We ran r2SCAN+SOC on Zr substituting for V in V2MoIr (Fm-3m) (1 in 16) and found that its density of states within about 0.4 eV of the Fermi level is 1.039 states/eV per atom.
We ran HSE12s on the Bi_Pt defect (site 3 of 3) in tetragonal Pt3Al (P4/mbm) (1 out of 24) and found that its density of states within about 0.4 eV of the Fermi level is 0.327 states/eV per atom.
When the neutral Pd_Si defect in tetragonal PtPdSi (platinum palladium silicide) (P4/nmm) (24-atom supercell) is calculated with optB88-vdW, the density of states within about 0.4 eV of the Fermi level is 0.369 states/eV per atom.
We ran DFT-PBEsol on the Fe_Mn defect in tetragonal YMn2Si2 (yttrium manganese silicide) (I4/mmm) (1 out of 10) and found that its density of states within about 0.4 eV of the Fermi level is 0.605 states/eV per atom, its spin polarisation near the Fermi level is -12.49 %, its net spin moment of the cell is 16.69 μB and its largest spin moment on one atom is 1.825 μB.
When the neutral N_i defect in hexagonal Ca-Ag-Ga compound CaAg3Ga2 (P6/mmm) (36-atom supercell) is calculated with r2SCAN+SOC, the density of states within about 0.4 eV of the Fermi level is 0.346 states/eV per atom.
When SrMgAu2Ga2 (C2/m) is calculated with DFT (r2SCAN), the density of states within about 0.4 eV of the Fermi level is 0.330 states/eV per atom.
When the Au_Pd defect (14-fold site) in orthorhombic Pd3B (palladium boride) (Pnma) (1 out of 24) is calculated with DFT (LDA), the density of states within about 0.4 eV of the Fermi level is 0.390 states/eV per atom.
We ran DFT (r2SCAN) on Sc6As3Sb2Bi (C2/m) and found that its density of states within about 0.4 eV of the Fermi level is 0.174 states/eV per atom.
When Ca4MgAg3 (P4/mmm) is calculated with AM05, the density of states within about 0.4 eV of the Fermi level is 0.738 states/eV per atom.
We ran r2SCAN+D3(BJ)-ATM on the In_Tl defect in trigonal Y-Pd-Tl compound YPdTl (P31m) (1 out of 9) and found that its density of states within about 0.4 eV of the Fermi level is 0.577 states/eV per atom.
When the Sc_Ti defect (12-fold site) in trigonal Ti2As (titanium arsenide) (P31m) (1 out of 18) is calculated with hybrid DFT (HSE06), the density of states within about 0.4 eV of the Fermi level is 0.552 states/eV per atom.
When the Al_Zn defect in cubic La-Ag-Zn compound LaAgZn2 (Fm-3m) (1 out of 16) is calculated with r2SCAN+SOC, the density of states within about 0.4 eV of the Fermi level is 0.420 states/eV per atom.